Calculated properties

formula	system	functional	remark	result
amorphous In-Ga-Zn-O (In:Ga:Zn = 2:3:1)	Ga atom (bonded to 5 O; 2.46 Å from the defect) at interstitial H (charge +1; as a hydroxyl; nearest metals Ga at 2.4 Å, Ga at 2.5 Å, Ga at 3.2 Å, Ga at 3.2 Å and In at 3.5 Å)	LAK on r2SCAN geometries	such values missed their lab check; a learned potential made the glass; includes a lasting rearrangement of the glass; the sign means little, as η is near 1	C_Q (e²qQ/h) of ⁷¹Ga -15.9 MHz
amorphous In-Ga-Zn-O (In:Ga:Zn = 1:4:1)	Ga atom (bonded to 4 O at 1.82 to 1.89 Å) (the higher in coupling of 2 such), pristine structure from quench run 3	HSE06 on r2SCAN geometries	such values missed their lab check; a learned potential made the glass	C_Q (e²qQ/h) of ⁷¹Ga 21.9 MHz
amorphous oxide of In and Ga in the atomic ratio 1:5	Ga atom (bonded to 5 O; 3.16 Å from the defect) at an O vacancy holding one H (charge +1; as H on metal; the missing O was bonded to 3 Ga; nearest metals Ga at 1.5 Å, Ga at 1.9 Å, Ga at 3.4 Å, Ga at 3.6 Å and Ga at 3.6 Å)	HSE06 on r2SCAN geometries	such values missed their lab check; a learned potential made the glass; includes a lasting rearrangement of the glass; the sign means little, as η is near 1	C_Q (e²qQ/h) of ⁷¹Ga -15.6 MHz
amorphous In-Ga-Zn-O (In:Ga:Zn = 1:1:2)	Ga atom (bonded to 4 O; 3.63 Å from the defect) at an O vacancy (charge +2; the missing O was bonded to 4 Zn; nearest metals Zn at 2.2 Å, Zn at 2.5 Å, Zn at 2.6 Å, Ga at 3.3 Å and Ga at 3.6 Å)	LAK on r2SCAN geometries	such values missed their lab check; a learned potential made the glass	C_Q (e²qQ/h) of ⁷¹Ga 8.5 MHz
amorphous oxide of Ga and Zn in the atomic ratio 2:1	Ga atom (bonded to 4 O; 2.33 Å from the defect) at interstitial H (charge -1; as a hydroxyl; nearest metals Ga at 2.3 Å, Zn at 2.4 Å, Ga at 2.5 Å, Ga at 2.5 Å and Zn at 2.7 Å)	DFT-r2SCAN	such values missed their lab check; a learned potential made the glass; metals trap two of the electrons; includes a lasting rearrangement of the glass	C_Q (e²qQ/h) of ⁷¹Ga 20.0 MHz; asymmetry parameter of the nuclear quadrupole interaction 0.71
amorphous oxide of Ga and Zn in the atomic ratio 5:1	Ga atom (bonded to 4 O at 1.79 to 1.89 Å) (the higher in coupling of 2 such), pristine structure from quench run 6	HSE06 on r2SCAN geometries	such values missed their lab check; a learned potential made the glass	C_Q (e²qQ/h) of ⁷¹Ga -10.5 MHz
amorphous In-Ga-Zn-O (In:Ga:Zn = 1:2:1)	Ga atom (bonded to 4 O; to 5 O without the defect; 2.32 Å from the defect) at an O vacancy (charge +2; the missing O was bonded to 1 In and 3 Ga; nearest metals In at 2.0 Å, Ga at 2.3 Å, Ga at 2.3 Å, Ga at 2.6 Å and Ga at 3.4 Å)	LAK on r2SCAN geometries	such values missed their lab check; a learned potential made the glass; includes a lasting rearrangement of the glass	C_Q (e²qQ/h) of ⁷¹Ga -13.6 MHz
amorphous oxide of In and Ga in the atomic ratio 1:2	Ga atom (bonded to 5 O at 1.87 to 2.09 Å), pristine structure from quench run 4	HSE06 on r2SCAN geometries	such values missed their lab check; a learned potential made the glass	C_Q (e²qQ/h) of ⁷¹Ga 10.2 MHz
amorphous oxide of In and Ga in the atomic ratio 3:1	Ga atom (bonded to 5 O; to 6 O without the defect; 2.23 Å from the defect) at an O vacancy (charge +2; the missing O was bonded to 2 In and 2 Ga; nearest metals Ga at 2.2 Å, Ga at 2.3 Å, In at 2.3 Å, In at 2.4 Å and Ga at 3.6 Å)	LAK on r2SCAN geometries	such values missed their lab check; a learned potential made the glass	C_Q (e²qQ/h) of ⁷¹Ga 18.9 MHz
amorphous InGaZnO4 of low density (5.53 g/cm³)	Ga atom (bonded to 4 O; to 5 O without the defect; 2.46 Å from the defect) at an O vacancy with one H 4.3 Å away (charge +1; as H on metal; the missing O was bonded to 3 Ga and 1 Zn; the metals nearest to the vacant site are Ga at 2.1 Å, Zn at 2.2 Å, Ga at 2.4 Å, Ga at 2.5 Å and Ga at 3.1 Å)	LAK on r2SCAN geometries	such values missed their lab check; a learned potential made the glass; the structure isn't a minimum in HSE06	C_Q (e²qQ/h) of ⁷¹Ga 12.3 MHz
Ga2O3 (amorphous)	Ga atom (bonded to 4 O; 3.39 Å from the defect) at interstitial H (charge +1; as a hydroxyl; nearest metals Ga at 2.4 Å, Ga at 2.7 Å, Ga at 3.1 Å, Ga at 3.3 Å and Ga at 3.3 Å)	HSE06 on r2SCAN geometries	such values missed their lab check; a learned potential made the glass	C_Q (e²qQ/h) of ⁷¹Ga 18.3 MHz
amorphous oxide of In and Ga in the atomic ratio 2:1	Ga atom (bonded to 5 O; 3.99 Å from the defect) at interstitial H (charge +1; as a hydroxyl; nearest metals In at 2.6 Å, In at 2.6 Å, In at 2.8 Å, Ga at 2.8 Å and Ga at 3.0 Å)	HSE06 on r2SCAN geometries	such values missed their lab check; a learned potential made the glass; the sign means little, as η is near 1	C_Q (e²qQ/h) of ⁷¹Ga 12.1 MHz